Relaxed structures from a DFT study of C on Si's site near the interface of SiO2 on 4H-SiC(1-100)

They can include metastable forms and reference structures, such as a clean host or a free molecule. Learned potentials proposed many of the starting structures, and made any amorphous part.

A periodic cell (C81H4O69Si111, charge -2), relaxed in r2SCAN:
265
Lattice="12.3112 0 0 0 10.0772 0 -0.1149 0.7693 25.09" pbc="T T T"
Si 7.62 5.162 0.176
Si 4.522 5.276 0.183
C 7.759 7.068 0.205
C 1.481 7.179 0.24
C 4.599 7.189 0.165
H 3.025 10.024 0.183
Si 1.472 5.288 0.321
Si 10.742 5.138 0.358
C 10.738 7.03 0.381
Si 6.087 2.689 1.144
Si 3.019 2.779 1.13
C 9.143 4.536 1.131
C 6.071 4.573 1.05
Si 3.047 7.757 1.139
Si 6.157 7.768 1.062
Si 12.287 2.645 1.169
Si 9.175 2.692 1.234
C 12.293 4.531 1.182
C 3.027 4.673 1.192
Si 9.206 7.752 1.207
Si 12.275 7.754 1.196
C 3.034 9.625 1.207
C 9.182 9.647 1.189
C 12.226 9.633 1.203
C 6.159 9.651 1.168
Si 4.583 0.198 2.034
C 1.521 2.081 2.036
C 4.543 2.097 2.009
Si 1.49 0.188 2.055
Si 7.654 0.184 2.102
Si 10.714 0.179 2.108
C 7.622 2.081 2.072
C 10.733 2.075 2.077
Si 6.101 5.211 2.881
Si 9.168 5.204 2.925
C 3.042 7.132 2.924
C 6.139 7.11 2.857
Si 3.035 5.243 2.958
Si 12.273 5.193 2.96
C 9.196 7.101 2.955
C 12.276 7.095 2.952
Si 1.504 2.697 3.827
Si 4.558 2.702 3.809
Si 7.635 2.697 3.837
Si 10.729 2.694 3.844
C 1.501 4.588 3.847
C 4.576 4.593 3.809
C 7.63 4.586 3.806
C 10.715 4.582 3.82
Si 1.503 7.738 3.84
Si 4.591 7.744 3.795
Si 7.651 7.727 3.825
C 1.489 9.627 3.83
C 4.582 9.633 3.811
Si 10.736 7.723 3.85
C 7.653 9.615 3.854
C 10.723 9.613 3.861
Si 3.035 0.175 4.717
Si 6.107 0.177 4.726
Si 9.187 0.171 4.747
Si 12.269 0.174 4.738
C 3.033 2.071 4.706
C 6.096 2.072 4.699
C 9.181 2.069 4.711
C 12.272 2.071 4.711
Si 1.493 5.214 5.63
Si 4.573 5.216 5.596
Si 7.638 5.215 5.6
Si 10.72 5.212 5.608
C 1.497 7.109 5.615
C 4.583 7.113 5.576
C 7.648 7.107 5.597
C 10.729 7.104 5.615
Si 3.027 2.691 6.491
Si 6.098 2.691 6.48
Si 9.184 2.692 6.49
Si 12.263 2.691 6.495
C 3.039 4.583 6.499
C 6.099 4.58 6.476
C 9.182 4.583 6.481
C 12.253 4.582 6.497
Si 3.044 7.73 6.501
Si 6.113 7.733 6.494
Si 9.188 7.731 6.507
Si 12.264 7.73 6.519
C 3.03 9.618 6.49
C 6.108 9.62 6.492
C 9.191 9.618 6.508
C 12.267 9.618 6.506
C 4.566 2.066 7.349
C 1.485 2.065 7.365
C 7.641 2.066 7.352
C 10.721 2.072 7.366
Si 1.493 10.25 7.403
Si 4.565 10.248 7.388
Si 7.648 10.249 7.389
Si 10.731 10.251 7.407
Si 3.039 5.205 8.301
Si 6.094 5.208 8.261
Si 9.185 5.213 8.274
Si 12.247 5.207 8.291
C 3.047 7.102 8.275
C 6.119 7.103 8.257
C 9.189 7.106 8.276
C 12.256 7.103 8.29
Si 4.553 2.686 9.129
Si 7.637 2.691 9.131
C 1.478 4.562 9.141
C 7.633 4.58 9.103
C 4.566 9.604 9.147
Si 1.471 2.666 9.16
Si 10.724 2.695 9.158
C 4.583 4.578 9.194
C 10.704 4.589 9.194
Si 1.498 7.733 9.166
Si 4.597 7.72 9.177
Si 7.653 7.732 9.172
Si 10.714 7.73 9.205
C 1.487 9.616 9.175
C 7.653 9.617 9.153
C 10.734 9.615 9.175
C 3.031 2.047 9.983
C 6.091 2.054 9.966
C 9.177 2.063 9.994
C 12.233 2.076 10.042
Si 6.101 10.249 10.022
Si 3.032 10.216 10.085
Si 9.197 10.256 10.053
Si 12.264 10.258 10.106
Si 1.46 5.209 10.906
Si 7.629 5.213 10.865
C 1.494 7.099 10.912
C 7.66 7.115 10.95
Si 4.629 5.195 11.036
Si 10.711 5.226 11.019
C 4.648 7.09 10.954
C 10.698 7.121 11.01
Si 6.048 2.658 11.73
Si 2.934 2.662 11.768
Si 9.202 2.662 11.77
C 9.113 4.545 11.77
C 2.989 4.601 11.792
Si 3.07 7.602 11.826
Si -0.029 7.738 11.825
C 6.111 9.661 11.784
C 9.198 9.669 11.834
Si -0.007 2.678 11.893
C 6.206 4.526 11.88
C 12.254 4.595 11.876
Si 6.151 7.789 11.854
Si 9.161 7.797 11.888
C 3.051 9.509 11.864
C -0.051 9.59 11.891
C 1.494 1.979 12.565
C 4.502 2.077 12.607
C 7.613 2.096 12.598
C 10.712 2.06 12.678
Si 1.528 10.275 12.72
Si 4.559 10.269 12.706
Si 7.633 10.316 12.674
Si 10.746 10.272 12.786
O 8.705 4.991 13.127
C 2.961 5.201 13.234
O 3.2 6.629 13.178
O 0.034 7.022 13.301
Si 0.235 5.412 13.54
O 6.375 7.487 13.48
O 8.966 7.567 13.525
Si 7.184 4.438 13.566
H 10.676 2.468 13.697
O 7.473 2.833 13.849
O 1.767 5.04 13.943
O 3.953 4.589 13.964
H 4.635 9.822 14.114
Si 4.111 2.905 14.215
O 1.64 9.606 14.204
O 7.599 9.718 14.194
Si 7.644 8.09 14.352
O 10.787 9.821 14.366
O 11.607 5.029 14.796
O 6.692 5.107 14.913
O 3.022 2.423 15.3
O 5.308 2.796 15.285
Si 1.694 8.909 15.642
O 2.73 7.654 15.701
O 7.671 7.833 15.948
Si 11.187 9.432 15.891
O 0.162 8.444 15.964
Si 11.409 4.702 16.364
Si 6.087 5.148 16.444
O 5.134 6.48 16.383
O 11.068 3.122 16.481
Si 4.175 2.966 16.594
Si 3.985 7.525 16.736
O 9.936 8.785 16.652
O 2.183 9.991 16.749
O 11.608 0.643 16.758
O 4.598 9.05 16.899
O 10.147 5.489 16.994
O 3.012 4.082 17.104
O 0.452 4.989 17.221
O 5.364 3.99 17.274
O 7.458 5.314 17.262
Si 8.505 8.375 17.256
Si 11.805 2.055 17.447
O 4.178 1.609 17.55
Si 3.594 10.202 17.53
O 1.025 2.476 17.699
Si 1.618 3.994 17.813
Si 8.845 5.559 17.96
O 7.745 9.636 18.002
O 3.308 7.178 18.185
O 8.738 7.163 18.348
O 11.129 2.121 18.919
O 8.969 4.392 19.118
O 3.334 9.711 19.079
O 1.849 4.343 19.387
Si 3.381 8.139 19.478
Si 8.013 10.244 19.507
O 9.591 9.849 19.641
O 7.893 1.828 19.767
O 4.819 7.851 20.166
Si 8.588 3.286 20.268
O 11.701 8.209 20.332
O 2.097 7.787 20.399
Si 11.316 2.192 20.517
O 7.031 9.369 20.523
Si 10.684 9.421 20.744
Si 1.234 4.375 20.853
O 0.197 3.144 21.044
O 0.47 5.808 21.03
Si 0.657 7.419 21.016
O 11.553 0.68 21.077
O 9.922 2.81 21.062
Si 6.116 8.111 21.075
O 6.945 6.717 21.239
O 7.81 4.218 21.397
O 2.447 4.155 21.951
O 9.7 9 21.954
Si 7.811 5.673 22.139
O 9.253 6.446 22.348
O 0.638 7.924 22.547
O 5.507 8.344 22.558
Si 9.392 7.908 23.067
O 2.936 8.972 23.131
Si 2.736 4.51 23.493
Si 1.402 8.794 23.646
Si 4.473 8.927 23.625
O 7.319 5.477 23.695
O 0.768 10.31 23.701
O 4.086 5.421 23.764
O 4.951 10.498 23.752
O 7.635 0.896 23.87
O 10.484 0.864 23.905
O 1.448 5.419 23.913
O 8.017 8.255 23.912
H 10.683 5.492 24.038
O 10.668 8.123 24.054
Si 11.974 1.034 24.576
Si 6.16 1.115 24.566
Si 9.059 1.199 24.613
O 2.852 3.261 24.571
O -0.104 2.653 24.776
O 5.949 2.725 24.752
O 9.068 2.822 24.821

A periodic cell (C81H4O69Si111, charge -1, net moment 1 μB), relaxed in r2SCAN:
265
Lattice="12.3112 0 0 0 10.0772 0 -0.1149 0.7693 25.09" pbc="T T T"
Si 7.624 5.16 0.176
Si 4.527 5.273 0.181
C 7.763 7.066 0.205
C 1.486 7.176 0.24
C 4.604 7.186 0.165
H 3.031 10.021 0.184
Si 1.476 5.285 0.318
Si 10.746 5.135 0.356
C 10.743 7.028 0.38
Si 6.093 2.687 1.145
Si 3.024 2.776 1.128
C 9.148 4.533 1.133
C 6.076 4.571 1.053
Si 3.052 7.754 1.136
Si 6.162 7.765 1.06
Si 12.292 2.643 1.168
Si 9.18 2.689 1.236
C 12.297 4.528 1.182
C 3.032 4.67 1.192
Si 9.211 7.749 1.206
Si 12.28 7.751 1.193
C 3.039 9.622 1.208
C 6.164 9.649 1.169
C 9.188 9.645 1.191
C 12.231 9.63 1.203
Si 4.589 0.195 2.032
C 1.526 2.078 2.039
C 4.548 2.094 2.012
Si 1.495 0.185 2.052
Si 7.659 0.181 2.102
Si 10.719 0.176 2.107
C 7.627 2.078 2.077
C 10.739 2.072 2.08
Si 6.106 5.208 2.88
Si 9.173 5.201 2.923
C 3.048 7.129 2.925
C 6.144 7.107 2.86
Si 3.04 5.241 2.955
Si 12.278 5.19 2.957
C 9.202 7.098 2.956
C 12.282 7.092 2.952
Si 1.509 2.695 3.825
Si 4.564 2.699 3.808
Si 7.641 2.695 3.839
Si 10.735 2.691 3.844
C 1.506 4.585 3.849
C 4.581 4.59 3.811
C 7.636 4.583 3.809
C 10.721 4.579 3.822
Si 1.508 7.735 3.836
Si 4.597 7.741 3.792
Si 7.657 7.724 3.823
Si 10.741 7.72 3.847
C 1.495 9.624 3.832
C 4.588 9.63 3.813
C 7.659 9.613 3.857
C 10.729 9.61 3.864
Si 3.041 0.171 4.713
Si 6.113 0.174 4.724
Si 9.194 0.169 4.745
Si 12.274 0.171 4.735
C 3.038 2.068 4.71
C 6.1 2.069 4.705
C 9.19 2.066 4.719
C 12.277 2.068 4.716
Si 1.498 5.211 5.626
Si 4.58 5.213 5.593
Si 7.645 5.212 5.598
Si 10.726 5.21 5.605
C 1.503 7.106 5.617
C 4.589 7.11 5.578
C 7.655 7.105 5.601
C 10.735 7.102 5.618
Si 3.033 2.689 6.488
Si 6.105 2.689 6.48
Si 9.192 2.69 6.493
Si 12.269 2.689 6.494
C 3.045 4.58 6.502
C 6.105 4.577 6.48
C 9.19 4.58 6.486
C 12.259 4.579 6.501
Si 3.051 7.726 6.495
Si 6.119 7.73 6.492
Si 9.195 7.728 6.505
Si 12.269 7.726 6.514
C 3.037 9.614 6.492
C 6.114 9.618 6.496
C 9.197 9.616 6.512
C 12.272 9.614 6.509
C 1.49 2.061 7.371
C 4.568 2.062 7.357
C 7.649 2.064 7.357
C 10.733 2.069 7.382
Si 1.499 10.245 7.396
Si 4.571 10.243 7.384
Si 7.655 10.247 7.387
Si 10.737 10.247 7.405
Si 3.047 5.203 8.296
Si 6.103 5.206 8.258
Si 9.191 5.211 8.272
Si 12.251 5.206 8.288
C 3.054 7.099 8.277
C 6.126 7.1 8.261
C 9.196 7.104 8.281
C 12.261 7.1 8.293
Si 4.566 2.684 9.126
Si 7.646 2.69 9.128
C 1.484 4.559 9.145
C 7.641 4.578 9.108
Si 1.477 2.668 9.152
Si 10.726 2.695 9.166
C 4.589 4.574 9.198
C 10.712 4.588 9.205
Si 1.504 7.725 9.159
Si 4.605 7.714 9.173
Si 7.659 7.73 9.172
Si 10.719 7.726 9.203
C 1.492 9.611 9.175
C 4.573 9.6 9.152
C 7.66 9.615 9.157
C 10.739 9.613 9.18
C 3.028 2.036 9.992
C 6.1 2.051 9.968
C 9.183 2.062 10.005
Si 6.11 10.246 10.022
C 12.253 2.068 10.066
Si -0.044 10.242 10.096
Si 3.041 10.198 10.074
Si 9.2 10.254 10.054
Si 1.466 5.21 10.902
Si 7.637 5.215 10.866
C 1.501 7.096 10.911
Si 4.648 5.2 11.029
Si 10.707 5.234 11.023
C 4.654 7.091 10.957
C 7.667 7.116 10.953
C 10.704 7.124 11.018
Si 3.005 2.696 11.737
Si 6.068 2.663 11.721
Si 9.197 2.666 11.777
C 9.116 4.547 11.783
C 3.002 4.606 11.792
Si 3.078 7.588 11.824
Si -0.023 7.726 11.823
C 6.116 9.66 11.788
C 9.203 9.671 11.838
Si 12.248 2.718 11.878
C 6.215 4.528 11.881
C -0.053 4.607 11.886
Si 6.16 7.787 11.86
Si 9.162 7.797 11.896
C 3.055 9.504 11.87
C -0.043 9.587 11.891
C 1.498 1.963 12.493
C 4.522 2.08 12.604
C 7.615 2.097 12.611
C 10.71 2.062 12.695
Si 1.533 10.2 12.726
Si 4.574 10.267 12.711
Si 7.637 10.314 12.683
Si 10.74 10.268 12.791
O 8.709 4.983 13.141
C 2.977 5.199 13.236
O 3.192 6.624 13.184
O 0.065 7.029 13.307
O 6.377 7.486 13.483
O 8.967 7.566 13.53
Si 7.182 4.444 13.577
Si 0.247 5.421 13.559
H 10.66 2.468 13.715
O 7.449 2.833 13.858
O 1.779 5.006 13.937
O 3.982 4.596 13.958
H 4.635 9.835 14.123
Si 4.146 2.91 14.209
O 1.624 9.692 14.248
O 7.601 9.716 14.199
Si 7.645 8.088 14.363
O 10.784 9.823 14.365
O 11.614 5.031 14.801
O 6.674 5.101 14.922
O 2.977 2.417 15.187
O 5.286 2.766 15.322
O 2.725 7.698 15.682
Si 1.674 8.935 15.672
Si 11.168 9.431 15.898
O 7.662 7.828 15.954
O 0.147 8.446 15.951
Si 11.371 4.7 16.37
Si 6.054 5.192 16.448
O 5.129 6.539 16.352
O 11.047 3.115 16.462
Si 4.125 3 16.59
O 9.921 8.775 16.645
Si 3.98 7.577 16.725
O 11.59 0.642 16.756
O 2.141 10.004 16.792
O 4.575 9.108 16.883
O 2.924 4.092 17.012
O 10.088 5.476 16.959
O 5.279 4.053 17.256
O 0.393 4.995 17.253
O 7.408 5.325 17.292
Si 8.493 8.373 17.268
Si 11.774 2.056 17.449
O 4.097 1.658 17.547
Si 3.564 10.232 17.551
O 0.994 2.48 17.698
Si 1.577 4.001 17.812
Si 8.814 5.554 17.966
O 7.738 9.636 18.005
O 3.307 7.218 18.168
O 8.73 7.159 18.352
O 11.095 2.125 18.915
O 8.956 4.385 19.112
O 3.346 9.732 19.097
O 1.873 4.34 19.373
Si 3.386 8.154 19.483
Si 8.014 10.241 19.514
O 9.592 9.839 19.636
O 7.894 1.824 19.772
O 4.826 7.851 20.157
Si 8.585 3.284 20.275
O 11.706 8.21 20.329
O 2.101 7.796 20.392
Si 11.31 2.196 20.514
O 7.033 9.367 20.527
Si 10.687 9.42 20.743
Si 1.246 4.374 20.842
O 0.203 3.146 21.014
O 0.484 5.808 21.01
Si 0.662 7.419 21.012
O 11.551 0.683 21.068
O 9.923 2.818 21.067
Si 6.119 8.108 21.076
O 6.946 6.714 21.237
O 7.807 4.218 21.398
O 2.45 4.151 21.946
O 9.705 9 21.955
Si 7.812 5.672 22.14
O 9.254 6.445 22.348
O 0.643 7.916 22.545
O 5.506 8.339 22.556
Si 9.396 7.907 23.067
O 2.939 8.969 23.131
Si 2.74 4.504 23.49
Si 1.405 8.79 23.643
Si 4.476 8.925 23.624
O 7.321 5.475 23.697
O 0.77 10.305 23.699
O 4.09 5.417 23.763
O 4.956 10.495 23.754
O 7.639 0.894 23.87
O 10.488 0.862 23.905
O 1.452 5.413 23.912
O 8.021 8.254 23.914
H 10.687 5.486 24.037
O 10.673 8.121 24.054
Si 11.978 1.031 24.574
Si 6.165 1.113 24.565
Si 9.063 1.197 24.611
O 2.856 3.257 24.571
O -0.099 2.65 24.777
O 5.955 2.723 24.755
O 9.072 2.819 24.825

A periodic cell (C81H4O69Si111), relaxed in r2SCAN:
265
Lattice="12.3112 0 0 0 10.0772 0 -0.1149 0.7693 25.09" pbc="T T T"
Si 7.627 5.161 0.179
Si 4.532 5.275 0.18
C 7.763 7.066 0.203
C 1.49 7.177 0.241
C 4.607 7.188 0.157
H 3.035 10.026 0.179
Si 1.481 5.287 0.318
Si 10.75 5.139 0.352
C 10.744 7.031 0.376
Si 6.097 2.688 1.142
Si 3.029 2.777 1.131
C 9.153 4.536 1.13
C 6.079 4.572 1.053
Si 3.057 7.758 1.133
Si 6.164 7.768 1.056
Si 12.296 2.646 1.163
Si 9.184 2.692 1.23
C 12.301 4.531 1.178
C 3.036 4.672 1.19
Si 9.214 7.753 1.201
Si 12.282 7.755 1.188
C 3.043 9.626 1.203
C 9.192 9.648 1.184
C 12.234 9.633 1.197
C 6.168 9.651 1.164
Si 1.498 0.189 2.046
Si 4.593 0.198 2.027
C 1.528 2.082 2.036
C 4.553 2.097 2.011
Si 7.664 0.185 2.095
Si 10.723 0.181 2.1
C 7.633 2.081 2.073
C 10.743 2.076 2.076
Si 6.111 5.212 2.877
Si 9.178 5.206 2.919
C 3.052 7.133 2.922
C 6.147 7.111 2.856
C 12.284 7.096 2.947
Si 3.044 5.245 2.952
Si 12.281 5.195 2.952
C 9.205 7.103 2.951
Si 1.511 2.7 3.821
Si 4.57 2.704 3.804
Si 7.648 2.7 3.834
Si 10.739 2.697 3.838
C 1.509 4.59 3.846
C 4.585 4.595 3.809
C 7.641 4.588 3.807
C 10.725 4.585 3.82
Si 1.511 7.741 3.829
Si 4.602 7.746 3.787
Si 7.661 7.73 3.816
Si 10.745 7.726 3.84
C 1.498 9.629 3.826
C 4.593 9.635 3.809
C 7.665 9.618 3.852
C 10.733 9.615 3.858
Si 3.045 0.177 4.704
Si 6.12 0.18 4.715
Si 9.199 0.175 4.739
Si 12.277 0.177 4.727
C 3.041 2.074 4.704
C 6.109 2.074 4.699
C 9.197 2.073 4.721
C 12.278 2.075 4.714
Si 1.5 5.219 5.62
Si 4.584 5.22 5.588
Si 7.651 5.219 5.593
Si 10.73 5.218 5.6
C 1.506 7.113 5.612
C 4.593 7.116 5.575
C 7.661 7.111 5.595
C 10.739 7.108 5.613
Si 3.036 2.697 6.476
Si 6.116 2.696 6.468
Si 9.201 2.698 6.496
Si 12.268 2.698 6.488
C 3.047 4.587 6.498
C 6.111 4.584 6.476
C 9.196 4.587 6.486
C 12.261 4.587 6.501
Si 3.054 7.733 6.486
Si 6.126 7.737 6.481
Si 9.2 7.736 6.497
Si 12.273 7.734 6.506
C 3.041 9.622 6.485
C 6.123 9.624 6.489
C 9.205 9.624 6.51
C 12.274 9.622 6.503
C 4.578 2.069 7.337
C 1.489 2.069 7.361
C 7.657 2.072 7.36
C 10.742 2.08 7.401
Si 1.502 10.253 7.382
Si 4.58 10.251 7.366
Si 7.663 10.255 7.38
Si 10.743 10.258 7.401
Si 6.108 5.214 8.249
Si 3.047 5.213 8.286
Si 9.197 5.22 8.268
Si 12.251 5.216 8.285
C 3.056 7.107 8.273
C 6.134 7.107 8.253
C 9.201 7.113 8.275
C 12.265 7.109 8.291
Si 1.475 2.681 9.13
Si 4.58 2.692 9.092
Si 7.654 2.699 9.129
C 1.485 4.571 9.147
C 7.646 4.587 9.106
C 4.585 9.605 9.136
Si 10.74 2.705 9.191
C 4.588 4.581 9.19
C 10.714 4.597 9.216
Si 1.507 7.734 9.152
Si 4.613 7.722 9.155
Si 7.665 7.74 9.162
Si 10.723 7.739 9.192
C 1.495 9.619 9.164
C 7.67 9.625 9.155
C 10.746 9.628 9.18
C 3.036 2.034 9.927
C 6.1 2.059 9.962
C 9.186 2.073 10.029
Si 3.051 10.197 10.039
Si 6.117 10.254 10.008
C -0.027 2.085 10.111
Si -0.034 10.259 10.088
Si 9.207 10.266 10.055
Si 1.458 5.227 10.901
Si 7.636 5.228 10.854
C 1.502 7.11 10.919
C 4.661 7.101 10.942
C 7.67 7.128 10.948
Si 4.637 5.214 11.012
Si 10.702 5.25 11.026
C 10.705 7.142 11.006
Si 3.007 2.695 11.618
Si 6.052 2.669 11.712
Si 9.197 2.679 11.804
C 2.991 4.622 11.8
C 9.106 4.557 11.792
Si 3.091 7.6 11.804
Si -0.03 7.756 11.809
Si 6.164 7.797 11.849
C 3.066 9.511 11.84
C 6.121 9.672 11.78
C 9.212 9.686 11.844
Si -0.028 2.739 11.929
C 6.199 4.538 11.857
C 12.252 4.632 11.902
Si 9.168 7.81 11.883
C -0.03 9.616 11.882
C 4.492 2.101 12.583
C 7.589 2.108 12.632
C 1.595 2.032 12.658
C 10.722 2.078 12.724
Si 1.555 10.203 12.696
Si 4.574 10.281 12.681
Si 7.639 10.324 12.679
Si 10.754 10.28 12.798
O 8.675 4.939 13.167
C 2.939 5.254 13.25
O 3.259 6.636 13.177
O 0.001 7.089 13.308
Si 7.126 4.433 13.523
O 6.383 7.497 13.479
O 8.976 7.558 13.517
Si 0.2 5.487 13.55
H 10.662 2.471 13.749
O 7.297 2.823 13.887
O 1.74 5.162 13.945
O 2.109 2.488 13.966
Si 3.722 2.9 14.063
O 3.866 4.565 14.054
H 4.628 9.855 14.097
O 1.684 9.71 14.229
O 7.613 9.724 14.198
Si 7.661 8.096 14.345
O 10.831 9.804 14.367
O 6.534 5.081 14.841
O 11.596 5.079 14.811
O 4.299 2.326 15.427
O 2.828 7.754 15.704
Si 1.767 8.99 15.666
O 7.673 7.822 15.937
Si 11.211 9.416 15.9
O 0.247 8.503 15.988
Si 11.434 4.715 16.376
Si 6.151 5.192 16.401
O 11.087 3.135 16.466
O 5.14 6.453 16.505
O 9.972 8.714 16.631
O 2.296 10.109 16.729
O 11.575 0.645 16.763
Si 4.012 7.551 16.811
Si 4.25 2.926 16.921
O 3 3.931 17.093
O 5.538 3.859 17.089
O 7.552 5.272 17.14
O 10.216 5.506 17.069
O 4.647 9.056 17.063
O 0.516 4.973 17.186
Si 8.521 8.364 17.248
Si 11.762 2.051 17.46
O 1 2.448 17.712
Si 3.611 10.178 17.686
O 4.199 1.602 17.855
Si 1.592 3.954 17.858
Si 8.873 5.547 17.976
O 7.776 9.641 17.969
O 3.253 7.153 18.195
O 8.702 7.145 18.341
O 11.088 2.134 18.919
O 8.93 4.374 19.115
O 3.223 9.642 19.17
O 1.879 4.33 19.398
Si 3.346 8.059 19.539
Si 8.026 10.22 19.499
O 9.601 9.809 19.621
O 7.904 1.806 19.765
O 4.824 7.801 20.134
Si 8.584 3.267 20.289
O 11.699 8.168 20.344
Si 11.308 2.168 20.524
O 2.092 7.661 20.454
O 7.022 9.337 20.479
Si 10.681 9.388 20.745
Si 1.236 4.345 20.878
O 0.222 3.094 21.012
O 0.427 5.75 21.043
O 11.551 0.651 21.052
O 9.928 2.805 21.073
Si 0.626 7.361 21.058
Si 6.115 8.084 21.063
O 6.94 6.692 21.23
O 7.805 4.201 21.403
O 9.684 8.991 21.946
O 2.456 4.139 21.956
Si 7.81 5.66 22.148
O 9.249 6.439 22.341
O 5.49 8.343 22.528
O 0.623 7.895 22.572
Si 9.382 7.901 23.067
O 2.935 8.961 23.119
Si 2.75 4.502 23.502
Si 1.404 8.787 23.648
Si 4.473 8.925 23.616
O 7.32 5.469 23.699
O 0.767 10.301 23.69
O 4.961 10.492 23.744
O 4.099 5.414 23.761
O 7.643 0.895 23.862
O 10.491 0.867 23.894
O 1.46 5.414 23.909
O 8.003 8.245 23.903
H 10.692 5.491 24.032
O 10.658 8.127 24.049
Si 11.981 1.033 24.569
Si 6.168 1.113 24.559
Si 9.066 1.201 24.605
O 2.862 3.253 24.575
O -0.094 2.652 24.771
O 5.957 2.723 24.751
O 9.076 2.823 24.818
